DFT results

* Ce2N2Te (I4/mmm): r²SCAN bulk over shear modulus 2.05, longitudinal sound speed 4.31 km/s, transverse sound speed 2.34 km/s, mean sound speed 2.61 km/s, Debye temperature 285 K, minimum lattice thermal conductivity 0.67 W/(m K)
* SrAuBi (P63/mmc): HSE06 theoretical band gap 0.00 eV
* C13H13Cl4N2OSb (P-1): r²SCAN+rVV10 volume 11.8 Å³/atom
* ZnBa3Sb2O9 (P-3m1): r²SCAN hole mass (in the ab plane) 1.8 m_e, hole mass (along c) 4.3 m_e
* Ga6Cu6Y (Immm): r²SCAN absorption of a small sphere in water (400 to 700 nm) 12 μm²/μm³, absorption of a small sphere in water (700 to 1350 nm) 4.6 μm²/μm³
* Eu2(C2O4)(HPO3)2·4H2O (P-1): r²SCAN electrons per atom (filled shells, C 2p) 1.9, band centre from the valence band top (filled shells, C 2p) -6.20 eV, electrons per atom (filled shells, P 3p) 1.4, band centre from the valence band top (filled shells, P 3p) -5.06 eV, electrons per atom (filled shells, O 2p) 4.9, band centre from the valence band top (filled shells, O 2p) -2.87 eV
* Zr6MoIn (R-3): r²SCAN energy of formation -0.07 eV/atom
* Cu7As (Pmmn): r²SCAN+rVV10 interband ε2 (0.5 eV) 156, interband ε2 (0.75 eV) 84, interband ε2 (1 eV) 31, interband ε2 (1.25 eV) 15, interband ε2 (1.5 eV) 10, interband ε2 (2 eV) 10
* lanthanum oxycarbonate (Cmcm): HSE06 theoretical band gap 5.46 eV
* Sn4Ni2Co (C2/m): r²SCAN energy of formation -0.07 eV/atom
* Na2CoPt2O6 (C2/m): r²SCAN+U electron density of states mass 2.8 m_e, effective density of conduction states at 300 K 1.2e+20 per cm³, distance to the next conduction band of its spin 0.47 eV, distance to the conduction bottom of the other spin 0.00 eV, hole mass 6.7 m_e, hole density of states mass 7.0 m_e
* SrPdAuGa2 (P4/nmm): r²SCAN colour CIELAB (L*) 87, colour CIELAB (a*) -3, colour CIELAB (b*) 9, colour CIELAB (C*) 10